{"compound": "Na3BaNiGe", "space_group": "P4/nmm", "method": "r²SCAN, from the optical spectrum", "plasma energy of the free electrons [eV]": 3.38}
{"compound": "TiN", "method": "r²SCAN, from the optical spectrum", "plasma energy of the free electrons [eV]": 7.85, "measured": "plasma energy = 7 eV"}
{"compound": "Sn2LaLi", "space_group": "Cmcm, #63", "method": "r²SCAN, from the optical spectrum", "plasma energy of the free electrons [eV]": 3.26}
{"compound": "half-Heusler SnAuMg", "method": "r²SCAN, from the optical spectrum", "plasma energy of the free electrons [eV]": 6.76}
{"compound": "Bi2Ti2Po2S3", "space_group": "P-6m2", "system": "wavelength: 633, thickness: 10", "method": "r²SCAN, from the optical spectrum", "plasma energy of the free electrons [eV]": 5.72}
{"compound": "PtNbSi", "space_group": "Pnma, #62", "method": "r²SCAN, from the optical spectrum", "plasma energy of the free electrons [eV]": 2.88}
{"compound": "NaPtB", "space_group": "P-6m2", "system": "wavelength: 633, thickness: 10", "method": "PBEsol, from the optical spectrum", "plasma energy of the free electrons [eV]": 6.72}
{"compound": "ZnBN", "space_group": "R-3m, #166", "method": "r²SCAN+rVV10, from the optical spectrum", "plasma energy of the free electrons [eV]": 5.20}
{"compound": "Li4H3", "space_group": "R-3m, #166", "method": "r²SCAN, from the optical spectrum", "plasma energy of the free electrons [eV]": 3.08}
{"compound": "SnGaBa", "space_group": "P3m1, #156", "method": "r²SCAN, from the optical spectrum", "plasma energy of the free electrons [eV]": 3.26}
{"compound": "C14 Laves phase Re2Zr", "method": "r²SCAN, from the optical spectrum", "plasma energy of the free electrons [eV]": 4.15}
{"compound": "SrCaNb2O6", "space_group": "Pmn21", "method": "r²SCAN, from the optical spectrum", "plasma energy of the free electrons [eV]": 4.23}